[r2SCAN meta-GGA] Cs2Al2As2S (space group No. 12), at a pressure of 6 GPa (remark: without LO-TO splitting): highest Γ-point phonon frequency = 483 cm^-1
[HSE06 hybrid DFT] MoV2B6 (space group No. 191): calculated electronic band gap = 0.00 eV
[LDA (VWN)] NbNiCo4 (space group F-43m): net magnetic moment μ = 0.65 μB/atom
[PET-OMat-S (machine-learned potential)] ScCo2Sn (space group No. 225), ε_biax = +3% in the (001) plane, all other strains zero: strain energy E_s = 24.92 meV per atom, average in-plane normal stress (+ tensile, − compressive) = 8.291 GPa
[r2SCAN meta-GGA] Zr2PdSb3 (space group No. 115), ε_biax = +3% in the (001) plane, all other strains zero: mean NN distance = 2.986 angstrom, min. Zr–1NN distance = 3.039 angstrom, longest Zr–X distance (X = first-shell neighbor) = 3.149 angstrom
[HSE06 hybrid DFT] LaV2Si2C (space group P4/mmm): elastic stiffness coefficient c33 = 278.1 GPa, elastic stiffness coefficient c44 = 120.9 GPa, Hill-averaged Poisson ratio = 0.199, isotropic aggregate V_P = 7.606 km/s, polycrystalline transverse sound velocity = 4.660 km/s, Θ_D (elastic) = 618.5 K
[DFT (PBEsol)] GaAlAsN (space group No. 156): V/N = 16.5 Å³ per atom
[vdW-DF3-opt1] Be2Mg2STe3 (space group P-4m2) (remark: without LO-TO splitting): highest Γ-point phonon frequency = 481 cm^-1
[DFT (PBEsol)] Mg3SSe2 (space group No. 71), under biaxial strain of +1% in the (001) plane: lowest q = 0 optical phonon frequency ν_opt (minus sign if imaginary) = 106.2 cm^-1, direction-averaged lattice contribution to the thermal conductivity at room temperature = 5.187 W m⁻¹ K⁻¹, κ_l,avg (300 K, no isotope scattering) = 5.272 W m⁻¹ K⁻¹
[DFT-LDA] Hf2WTiSi4 (space group No. 25), cell parameters taken from Nb2WTiSi4: D(E) averaged from about 0.2 eV below to about 0.2 eV above E_F = 0.705 states/eV per atom
[MACE-MPA-0 (machine-learned potential)] Pb4Se2STe (space group No. 65): ΔE_f = -0.52 eV per atom
[DFT (PBEsol)] Al8PAs5Sb2 (space group R3m): directionally averaged hole effective mass (harmonic mean) = 0.274 m₀, Hill shear modulus = 36.65 GPa, Hill Young's modulus E_H = 93.10 GPa, elastic stiffness coefficient c11 = 122.6 GPa, elastic stiffness coefficient c12 = 42.30 GPa
[PBEsol0] Ca4BiTe2Br (space group No. 139), at a pressure of 1 GPa (remark: without LO-TO splitting): highest Γ-point phonon frequency = 195 cm^-1
[DFT (PBEsol)] TaTe4 (tantalum tetratelluride) (space group No. 124), strained +3.38% in shear between [110] and [001]: strain energy E_s = 1.005 meV per atom, shear stress σ_s = 0.364 GPa
[rVV10] WPt2Se4Te2 (space group No. 12): lowest q = 0 optical phonon frequency ν_opt (minus sign if imaginary) = -107.9 cm^-1
[r²SCAN-L] Mg3Sc2Rh (space group No. 123): V/N = 20.6 Å³ per atom
[LAK] BaCaMg2In2 (space group No. 164): ΔE_f = -0.38 eV per atom
[DFT-LDA] Sc2SbAsO6 (space group No. 160): V/N = 13.9 Å³ per atom
[r2SCAN meta-GGA] In2AlBAs4 (space group No. 38), at a pressure of 3 GPa: lowest q = 0 optical phonon frequency ν_opt (minus sign if imaginary) = 44.15 cm^-1
[r²SCAN+D3(BJ)] ZnHfO3 (space group No. 148) (remark: doubtful: it includes the strain energy of another functional's geometry): ΔE_f = -2.84 eV per atom
[PET-OMAD-S (machine-learned potential)] AlB4P3As2 (space group R3m): Hill shear modulus = 84.84 GPa, Hill Young's modulus E_H = 206.9 GPa, elastic stiffness coefficient c11 = 235.7 GPa, elastic stiffness coefficient c12 = 58.31 GPa, elastic stiffness coefficient c13 = 55.28 GPa, elastic stiffness coefficient c33 = 302.9 GPa
[r2SCAN meta-GGA] Sr3La2O5Te (space group No. 123): electron band mass = 0.38 m₀
[rVV10] As4Se4Br3Cl (space group Cm): lowest q = 0 optical phonon frequency ν_opt (minus sign if imaginary) = 24.56 cm^-1
[WC] NaY2AgSe4 (space group No. 10) (remark: doubtful): directionally averaged hole effective mass (harmonic mean) = 0.382 m₀